First-principles data

With HISS, we obtain for HfAgIn in P6$_3$/mmc, #194 (on the lattice of HfPdIn) a density of states within about 0.2 eV of the Fermi energy of 0.423 states/eV per atom.
Calculations on RuAl$_2$ in Fddd, #70 (-0.75% uniaxial strain along [010]) with DFT-r2SCAN yield a cell volume per atom of 13.7 Å³ per atom.
Calculations on HgPtCl$_6$ in C2/m, #12 with TASK (remark: doubtful) yield a conduction-band effective mass of 2.54 m₀.
Calculations on BaPdZn$_2$ in R3m, #160 with HISS yield a cell volume per atom of 24.9 Å³ per atom.
With rev-vdW-DF2, we obtain for K$_2$LiIrBr$_6$ in P$\bar{3}$m1, #164 a lowest optical phonon frequency at Γ (imaginary shown as negative) of -25.24 1/cm.
With DFT-r2SCAN, we obtain for Be4SO3 in Cm (remark: doubtful) an orientationally averaged effective hole mass (harmonic average) of 0.491 m₀.
With PET-OMat-S (machine-learned potential), we obtain for TiTaNb in I4mm, #107 an incompressibility of 130 GPa.
Calculations on Gd2S3-type Sc$_2$O$_3$ in Pnma, #62 with DFT-HSE06 yield a lattice parameter a of 5.591 angstrom, a lattice parameter b of 3.044 angstrom, a lattice constant c of 12.12 angstrom, a crystallographic density D$_x$ of 4.443 g/cc and an average nearest-neighbor distance of 2.087 angstrom. When Sc2O3 (Ia-3) is measured, the density is 3.88 g/cm³.
With DFT (LDA), we obtain for wurtzite ZnO (+2.4% biaxial strain in the (10-10) plane, other dimensions held) a lowest optical phonon frequency at Γ (imaginary shown as negative) of 93.49 1/cm.
With BEEF-vdW, we obtain for AgAlSnTe$_2$S$_2$ in C2, #5 (remark: doubtful) a conduction-band effective mass of 0.21 m₀.
Calculations on PbWO$_5$ in Cm, #8 with AM05 yield a theoretical smallest direct gap of 1.037 eV.
With DFT-PBEsol, we obtain for In$_4$NP$_3$ in R3m, #160 (+3% biaxial strain in the (0001) plane, other dimensions held) (remark: without LO-TO splitting) an ω$_{max}$(Γ) of 476 1/cm.
Calculations on CuAl$_2$PS$_2$ in I$\bar{4}$m2, #119 with DFT-r2SCAN yield a crystallographic density D$_x$ of 3.084 g/cc, an average nearest-neighbor distance of 2.305 angstrom, a lattice parameter a of 3.778 angstrom, a lattice constant c of 16.04 angstrom and a ⟨d$_{NN}$⟩ (Al site, 4-fold coordination) of 2.320 angstrom.
Calculations on HfTi$_2$GeO$_8$ in Imm2, #44 with DSH yield a theoretical smallest direct gap of 4.052 eV.
With DFT-PBEsol, we obtain for vacancy-ordered double perovskite Rb2TiCl6 in Fm-3m a formation enthalpy of -1.90 eV atom⁻¹. Experimentally, Rb2TiCl6 (Fm-3m) has a formation enthalpy of -1767 kJ/mol.
With DFT (LDA), we obtain for Tl$_2$SBr$_3$Cl$_3$ in Fmm2, #42 a cell volume per atom of 24.9 Å³ per atom.